Task: estimate the LDA result for hexagonal Sn2CrHf6 (P-62m, #189) ((10-10) plane strained biaxially by +3.6%).
Answer: R(589 nm) 49.10 %, n at 589 nm 3.226, extinction coefficient κ (λ = 589 nm) 2.737, n at 193 nm 1.703 and extinction coefficient κ (λ = 193 nm) 2.174

Task: estimate the PET-OMat-S (machine-learned potential) result for Rh2CoNiAl4 (P4mm).
Answer: Hill shear modulus 87.69 GPa, isotropic Young's modulus in the Voigt–Reuss–Hill (VRH) scheme 225.5 GPa, c11 254.8 GPa, c12 132.1 GPa, c13 137.9 GPa and c33 252.8 GPa